First-principles data

r2SCAN meta-GGA predicts that LiNa3Rb2H6 (#5) has an average distance between Na and its 5 nearest neighbours of 2.302 Å and an average distance between Li and its 5 nearest neighbours of 2.141 Å.